Computed values

When monoclinic NiIr<sub>3</sub>Ge<sub>4</sub> [Pm, no. 6] is calculated with r²SCAN, the electrons per atom (filled shells, Ge 4p) is 2.7 and the band centre from the Fermi level (filled shells, Ge 4p) is -4.10 eV.
When orthorhombic NbCoIr<sub>2</sub> [Cmcm, no. 63] is calculated with r²SCAN, the nearest neighbours (Ir–Ir) is 2.65 Å, the nearest neighbours (Co–Ir) is 2.66 Å and the nearest neighbours (Nb–Ir) is 2.67 Å.
We ran r²SCAN on tetragonal ScHfCuZn [P4mm, no. 99] and found that its absorption of a small sphere in water (400 to 700 nm) is 18 μm²/μm³ and its absorption of a small sphere in water (700 to 1350 nm) is 6.6 μm²/μm³.
When orthorhombic Sm<sub>6</sub>Co<sub>2</sub>In [Immm, no. 71] is calculated with r²SCAN, the nearest neighbours (Co–Co) is 2.22 Å, the nearest neighbours (Sm–Co) is 2.75 Å and the nearest neighbours (Sm–In) is 3.14 Å.
When orthorhombic ScMoGe [Pnma, no. 62] is calculated with r²SCAN, the volume is 17.5 Å³/atom.
We ran r²SCAN on orthorhombic NaTl (sodium thallide) [Cmcm, no. 63] (remark: elastically unstable) and found that its elastic constant (C44) is -8.7 GPa, its elastic constant (C55) is 6.9 GPa and its elastic constant (C66) is 9.2 GPa.
When Sr3Cu2IrO9 [P-3m1] is calculated with HSE, the calculated least direct gap is 1.42 eV.
When hexagonal LaAl<sub>2</sub> (lanthanum dialuminide) [P6/mmm, no. 191] is calculated with r²SCAN, the states at the Fermi level is 0.52 per eV per atom.
We ran r²SCAN on rhombohedral LaZr<sub>4</sub>S<sub>8</sub> [R-3m, no. 166] and found that its colour CIELAB (L*) is 57, its colour CIELAB (a*) is -4, its colour CIELAB (b*) is -18 and its colour CIELAB (C*) is 18.
When perovskite lanthanum rhodate is calculated with GW (G0W0@r²SCAN), the calculated band gap is 1.61 eV. Experimentally, it has a band gap of 1.35 eV.
We ran r²SCAN on orthorhombic CaPdAl [Pnma, no. 62] and found that its states at the Fermi level is 0.42 per eV per atom.
When monoclinic TlPb<sub>2</sub>YCl<sub>8</sub> [P2/m, no. 10] is calculated with r²SCAN+rVV10, the mean Bader charge (Tl) is 0.76 e, the mean Bader charge (Pb) is 1.37 e, the mean Bader charge (Y) is 2.19 e and the mean Bader charge (Cl) is -0.71 e.